Calculated properties

PET-MAD, by classical dynamics run on Na3BN2 [P21/c], element: Na, temperature: 600, vacancies: 2 finished: log₁₀ of the sodium self-diffusion coefficient (or its upper limit) from molecular dynamics with a universal machine-learning potential at 600 K with 2% of Na sites vacant = -7.27 cm²/s, log₁₀ Na-ion conductivity (or upper bound) at 600 K with 2% Na vacancies from MD with a universal interatomic potential = -1.84 S/cm, Arrhenius activation energy of sodium diffusivity with 2% of sodium sites unoccupied from MD simulations using a foundation potential = 0.42 eV